We ran r2SCAN+rVV10 shifted to the HSE06 gap on Ba2Cu2PaSe5 (C2/m) and found that its calculated energy difference ΔE (absorption onset minus band gap) is 0.34 eV, its lowest photon energy with direct absorption coefficient α$_{dir}$ ≥ 10 μm⁻¹ is 3.31 eV, its absorption coefficient at 589 nm from direct transitions is 1.4 per μm and its ideal solar cell efficiency η (thickness L = 0.5 μm, direct absorption) is 21.0 %. We ran r2SCAN on Ca3Zn3Ga2 (Cmcm) and found that its stiffness matrix element C$_{11}$ is 99.3 GPa, its stiffness matrix element C$_{12}$ is 31.1 GPa, its stiffness matrix element C$_{13}$ is 23.7 GPa, its stiffness matrix element C$_{22}$ is 76.9 GPa, its stiffness matrix element C$_{23}$ is 32.3 GPa and its stiffness matrix element C$_{33}$ is 81.0 GPa. We ran r2SCAN+rVV10 on NbTeBr$_{3}$ (P2/c, no. 13) and found that its volume is 29.8 A^3/atom. When Zr$_{2}$Rh$_{3}$In$_{2}$ (R-3m, no. 166) is calculated with r2SCAN, the reflectivity (450 nm) is 41 %, the reflectivity (550 nm) is 49 %, the reflectivity (633 nm) is 50 % and the reflectivity (650 nm) is 51 %. We ran r2SCAN+rVV10 on ZnInGaTe3S (P1) and found that its slope of E$_{g}$ versus pressure is 11.7 meV/GPa, its calculated bandgap volume deformation potential α$_{V}$ is -0.41 eV, its calculated V(∂E$_{g}$^dir/∂V) is -2.48 eV and its bulk modulus is 35.4 GPa. We ran r2SCAN on Rb$_{3}$Eu(PO$_{4}$)$_{2}$ (P-3m1, no. 164) and found that its effective mass of holes in the a–b plane is 5.0 mₑ and its m$_{h}$* (∥ c) is 6.8 mₑ. When PdH2Br6 (C2/c) is calculated with r2SCAN+rVV10, the calculated smallest valence-to-conduction band separation at the same k-point is 1.02 eV. We ran HSE06 on Fr$_{3}$MoF$_{8}$ (I-42m, no. 121) and found that its calculated bandgap energy is 3.63 eV. We ran HSE06 on K$_{2}$SrOsO$_{6}$ (I4/m, no. 87) and found that its calculated smallest valence-to-conduction band separation at the same k-point is 2.20 eV, its calculated band gap with SOC is 2.16 eV and its calculated min. direct gap (incl. SOC) is 2.16 eV. When RuV3S6 (P6322) is calculated with r2SCAN, the total magnetic moment per atom is 0.00 Bohr magnetons per atom. We ran r2SCAN+rVV10 shifted to the HSE06 gap on Tl3PaPu3Se8 (R-3m) and found that its refractive index in the long-wavelength limit is 2.54, its electronic dielectric constant is 6.45, its refractive index n (λ = 589 nm) is 2.66, its long-wavelength birefringence is 0.213, its Δn(589 nm) is 0.284 and its lowest photon energy with direct absorption coefficient α$_{dir}$ ≥ 1 μm⁻¹ is 2.01 eV. When Ba2Pd6PtSi (C2/m) is calculated with r2SCAN, the interband imaginary permittivity ε″ at 0.5 eV is 36, the interband imaginary permittivity ε″ at 0.75 eV is 30, the interband imaginary permittivity ε″ at 1 eV is 22, the interband imaginary permittivity ε″ at 1.25 eV is 21, the interband imaginary permittivity ε″ at 1.5 eV is 23 and the interband imaginary permittivity ε″ at 2 eV is 21. We ran r2SCAN+rVV10 on BaAg$_{2}$Se$_{2}$ (I4$_{1}$/amd, no. 141) and found that its DOS effective mass m$_{d}$* of the conduction band is 0.76 mₑ, its electron effective density of states (Nc) at 300 K is 1.7e+19 per cm³, its splitting between the lowest and second-lowest conduction bands is 0.00 eV, its hole effective mass is 0.70 mₑ, its hole DOS effective mass is 1.8 mₑ and its valence band effective density of states N$_{v}$ at 300 K is 5.9e+19 per cm³. When Li$_{2}$ErSbS$_{4}$ (P2/m, no. 10) is calculated with r2SCAN, the volume is 20.2 A^3/atom. We ran r2SCAN on ordered K$_{0.5}$Na$_{0.5}$CuSe (P-3m1, no. 164) and found that its avg. Bader charge (K) is 0.78 e, its avg. Bader charge (Na) is 0.85 e, its avg. Bader charge (Cu) is 0.20 e and its avg. Bader charge (Se) is -1.02 e. We ran r2SCAN+rVV10 on YPSe$_{2}$S$_{2}$ (P-1, no. 2) and found that its minimum P–S interatomic distance is 2.06 Å, its minimum P–Se interatomic distance is 2.15 Å and its minimum Y–S interatomic distance is 2.80 Å. When Sn$_{6}$Te$_{5}$Se (C2/m, no. 12) is calculated with r2SCAN+rVV10, the rigidity modulus is 31.1 GPa, the modulus of elasticity is 76.7 GPa, the Poisson's coefficient ν is 0.23, the D$_{calc}$ is 6.41 g/cm^3, the bulk modulus is 47.7 GPa and the universal elastic anisotropy (A$_{U}$) is 2.4. When K$_{2}$TlPu$_{3}$O$_{12}$ (R-3m, no. 166) is calculated with r2SCAN+U, the volume is 17.3 A^3/atom. We ran r2SCAN shifted to the HSE06 gap + SOC on FrBiCdCl6 (P312) and found that its ordinary refractive index at 589 nm is 1.87 and its index of refraction for c-polarized light (589 nm) is 1.85. When V$_{2}$MoCo$_{9}$ (P4/mmm, no. 123) is calculated with r2SCAN, the saturation magnetisation μ_0M_s is 0.41 T and the spin polarisation P(E$_{F}$) is -81 %. We ran r2SCAN+U on Sr2V(BO3)2 (R-3m) and found that its ΔE to next VB (same spin) is 0.10 eV. We ran r2SCAN on Mg$_{3}$Si$_{9}$B$_{36}$C (R3m, no. 160) and found that its electron effective mass m* is 0.43 mₑ. We ran r2SCAN on Fe$_{2}$RhPt (I4/mmm, no. 139) and found that its total magnetic moment per atom is 0.00 Bohr magnetons per atom. When Co$_{4}$PtAl$_{5}$ (P4/mmm, no. 123) is calculated with r2SCAN, the total magnetic moment per atom is 0.00 Bohr magnetons per atom.